Formula; Symmetry; System; lab value; Theory; Remark; Heat of formation [eV/atom]
wurtzite HgS; -; initialized in the wurtzite phase; HgS (cinnabar, P3121): formation enthalpy = -13.9 kcal/mol (298 K); r2SCAN; doubtful; -0.19
ordered SnS₀.₅Se₀.₅; R3̄m, rhombohedral; -; -; PBE; doubtful: it includes the strain energy of another functional's geometry; -0.41
ordered Ge₀.₅Si₂.₅N₄; R3̄m, rhombohedral; -; -; PBEsol+D3(BJ); doubtful: it includes the strain energy of another functional's geometry; -1.09
SrSnS₃; P6₃mc, hexagonal; -; -; MACE-MPA-0 (machine-learned potential); -; -0.92
gamma-brass Co₂Zn₁₁; -; -; -; SevenNet-l3i5 (machine-learned potential); -; -0.11
Cd₆As₃Bi; R3̄m, rhombohedral; -; -; PBE; doubtful: it includes the strain energy of another functional's geometry; 0.11
orthorhombic perovskite YGaO₃; -; -; -; r²SCAN+rVV10; -; -3.12
Li4AgCl5; I4/mmm; -; -; PET-MAD-S 1.6 (machine-learned potential); -; -1.78
LaOs₄Bi₁₂; Im3̄, cubic; -; -; PBE; -; 0.17
BiPTa2O4S4; Cm; -; -; PBE; -; -1.40
ordered In₀.₄Al₀.₆As₀.₄Sb₀.₆; Cm, monoclinic; -; -; PET-OMat-S (machine-learned potential); -; -0.21
ordered Mg₀.₃₇₅Zn₀.₆₂₅O; P3m1, trigonal; P3m1-type order, 38% pairs of dissimilar atoms; -; PBEsol; -; -1.92
CeAuSb2; P4/nmm; -; -; PBEsol; -; -0.71
BaSc₂ZrO₆; P4/mmm, tetragonal; -; -; PBEsol; -; -3.01
Nb₂RuFe; P4/mmm, tetragonal; -; -; MACE-MPA-0 (machine-learned potential); -; -0.14
NaLiCu2S2; Immm; -; -; MACE-MPA-0 (machine-learned potential); -; -0.66
AlB₂As₃; P6̄m2, hexagonal; -; -; MACE-MPA-0 (machine-learned potential); doubtful: it includes the strain energy of another functional's geometry; 0.27
In₂GaAs₃; Cc, monoclinic; -; -; PET-OMat-S (machine-learned potential); -; -0.26
SnSTe; P6̄m2, hexagonal; -; -; r²SCAN+rVV10; doubtful: it includes the strain energy of another functional's geometry; -0.06
ZrTa₃Si₄; Pm, monoclinic; -; -; PBE; -; -0.53
CrNiAs; P6̄2m, hexagonal; -; -; r2SCAN; doubtful: it includes the strain energy of another functional's geometry; -0.34
Sr₂IrVO₆; I4/m, tetragonal; -; -; revTPSS; doubtful: it includes the strain energy of another functional's geometry; -2.21
VSi; Cmmm, orthorhombic; -; -; LDA; -; -0.37
Hf₃Co₄Ni₂Si₆; F222, orthorhombic; -; -; PET-OMat-S (machine-learned potential); -; -0.74
PbSi4CGe4; Cm; -; -; PET-MAD-S 1.6 (machine-learned potential); -; 0.27
Sc₃Ga₂AlN₆; Cm, monoclinic; -; -; PET-OMat-S (machine-learned potential); -; -1.21
ScYN2; R-3m; -; -; PBEsol; -; -1.94
CdZnSn2O6; R3; -; -; SevenNet-0 (machine-learned potential); -; -1.50
ordered Sc₀.₂₅Al₀.₂₅Ga₀.₅N; Pm, monoclinic; -; -; r²SCAN+D3(BJ); doubtful: it includes the strain energy of another functional's geometry; -1.19
ordered GaTe₀.₂₅Se₀.₇₅; P3m1, trigonal; -; -; r²SCAN+rVV10; doubtful: it includes the strain energy of another functional's geometry; -0.58
rock-salt TiN; Fm-3m; -; formation enthalpy = -80 kcal/mol (298 K); LDA; -; -2.46
MoSiC2; R3m; -; -; PW91; -; 0.24